First-principles data

Formula, System, Theory, Wiberg bond index between Sc and the ligand's phenolic O, Bond order between scandium and coordinated OH⁻ from Wiberg analysis, Lowest Sc–H2O bond order (Wiberg), Highest Wiberg bond index (WBI) between Sc and a coordinated water molecule
water-solvated [Sc(C6H4O2)(OH)(H2O)3] complex, "distorted octahedral, singlet, ligand bound by 2 phenolic O; ligand, in any protonation state: catecholate", ωB97M-V/SMD//B3LYP-D4 with no outer waters, 0.55, 0.75, 0.26, 0.29